Computed values

When a Sn dopant on a Si site in monoclinic Ge11Si (C2) (1 in 4) is calculated with BEEF-vdW (remark: doubtful: it includes the strain energy of another functional's geometry), the energy of substitution is 0.17 eV.
We ran hybrid DFT (HSE06) on I substituting for Se (next to 3 In) in In4SnSe8 (R3m) (1 in 16) (remark: doubtful: it includes the strain energy of another functional's geometry) and found that its energy of substitution is -0.02 eV.
When a Na dopant on a Ge site in tetragonal MnGaGe (P4/nmm) (1 in 8) is calculated with DFT (r2SCAN), the energy of substitution is 1.48 eV.
We ran r2SCAN+SOC on a W dopant on a Ta site in cubic TaCoSi (F-43m) (1 in 8) and found that its energy of substitution is 1.85 eV.
We ran optB86b-vdW on a Mo dopant on a Sn site in ζ′-Au5Sn (1 in 4) (remark: doubtful: it includes the strain energy of another functional's geometry) and found that its energy of substitution is 1.84 eV.
When a Ru dopant on a Fe site (14-fold site) in tetragonal TiTa2Fe3 (P4/mmm) (1 in 12) is calculated with DFT-PBEsol, the energy of substitution is -0.41 eV.
When a Hf dopant on a Ba site in tetragonal Ba2Nb5O9 (P4/mmm) (1 in 4) is calculated with r2SCAN+SOC, the energy of substitution is 5.16 eV.
When an As dopant on a Se site in tetragonal CdHgSe2 (I-42d) (1 in 16) is calculated with DFT (LDA), the energy of substitution is 1.41 eV.
When In substituting for Sn in ScCuSnSe2Te (Cmcm) (1 in 6) is calculated with DFT-PBEsol, the energy of substitution is 0.02 eV.
When an Au dopant on a Fe site in hexagonal Hf2Fe3Pt (P63/mmc) (1 in 18) is calculated with DFT-PBEsol (remark: doubtful), the energy of substitution is 0.64 eV.
When W substituting for Si (next to 6 Co and 3 Ti) in TiCoSi (P31m) (1 in 9) is calculated with DFT (LDA) (remark: doubtful: it includes the strain energy of another functional's geometry), the energy of substitution is 3.23 eV.
When a Bi dopant on a Sn site in tetragonal AgCuZnSnSe4 (I-4) (1 in 4) is calculated with rev-vdW-DF2 (remark: doubtful: it includes the strain energy of another functional's geometry), the energy of substitution is 0.81 eV.
We ran MACE-MPA-0 (machine-learned potential) on an In dopant on a Hf site in orthorhombic HfSnS4 (Imma) (1 in 4) and found that its energy of substitution is 3.97 eV.
When a Sn dopant on a Ge site in triclinic La6SiGe2Se3 (P-1) (1 in 6) is calculated with DFT-PBEsol, the energy of substitution is 0.44 eV.
When Nb substituting for Si in orthorhombic BeSiN2 (Pna21) (1 in 8) is calculated with hybrid DFT (HSE06), the energy of substitution is 3.46 eV.
We ran DFT (r2SCAN) on a Hf dopant on a Ta site in A15 Ta3Sn (1 in 24) and found that its energy of substitution is 0.05 eV.
When an I dopant on a Br site (site 2 of 2) in monoclinic Cs4HClBr2 (P2/m) (1 in 8) is calculated with DFT (LDA) (remark: doubtful: it includes the strain energy of another functional's geometry), the energy of substitution is 0.55 eV.
When Ag substituting for Ir in IrAl6Si2 (P31m) (1 in 6) is calculated with PET-OMAD-S (machine-learned potential), the energy of substitution is 2.66 eV.
When a Zn dopant on a Ni site in tetragonal PtNiCu2 (I4/mmm) (1 in 8) is calculated with hybrid DFT (HSE06), the energy of substitution is -1.30 eV.
We ran DFT (r2SCAN) on Pb substituting for Al (site 2 of 4) in GaAl4BP6 (P1) (1 in 8) and found that its energy of substitution is 2.62 eV.
We ran r2SCAN+rVV10 on a vanadium dopant on a Bi site (next to 3 S) in trigonal Bi3Te2S (P-3m1) (1 in 18) and found that its energy of substitution is -0.60 eV.
When Cl substituting for O in UOTe (P4/nmm) (1 in 8) is calculated with hybrid DFT (HSE06) (remark: doubtful: it includes the strain energy of another functional's geometry), the energy of substitution is 4.53 eV.
We ran PET-OMAD-S (machine-learned potential) on Pb substituting for Ga in LaRhGa (P4/nmm) (1 in 8) and found that its energy of substitution is 0.73 eV.
When Bi substituting for Sn in Sn3PtS7Te (R3m) (1 in 6) is calculated with hybrid DFT (HSE06) (remark: doubtful: it includes the strain energy of another functional's geometry), the energy of substitution is 1.31 eV.
When an As dopant on a S site in cubic WSTe (F-43m) (1 in 16) is calculated with vdW-DF2 (remark: doubtful: it includes the strain energy of another functional's geometry), the energy of substitution is 1.22 eV.
When a S dopant on a Se site (site 2 of 3) in trigonal TiMoSe3Te (P3m1) (1 in 12) is calculated with vdW-DF3-opt2, the energy of substitution is -0.44 eV.
We ran DFT (LDA) on a Sn dopant on an In site in orthorhombic Bi3InSe6 (Cmc21) (1 in 4) (remark: doubtful: it includes the strain energy of another functional's geometry) and found that its energy of substitution is 0.84 eV.
We ran MS1 on a Pb dopant on a Ga site (9-fold site) in hexagonal SrPt6Ga4 (P-6m2) (1 in 12) (remark: doubtful: it includes the strain energy of another functional's geometry) and found that its energy of substitution is 2.72 eV.
When a Mg dopant on an Al site (site 1 of 2) in defect chalcopyrite CdAl2Se4 (I-4) (1 in 10) is calculated with DFT (LDA), the energy of substitution is 1.14 eV.
We ran DFT (r2SCAN) on Na substituting for Ca in CaRh2Ge2 (I4/mmm) (1 in 5) and found that its energy of substitution is 1.56 eV.
We ran hybrid DFT (HSE06) on a Ga dopant on a Ge site in cubic Sc4Ir7Ge6 (Im-3m) (1 in 12) and found that its energy of substitution is 0.24 eV.
We ran N12 on a Sn dopant on a Pt site (next to 6 Te) in rhombohedral Pt2Te3 (R-3m) (1 in 16) (remark: doubtful: it includes the strain energy of another functional's geometry) and found that its energy of substitution is 1.09 eV.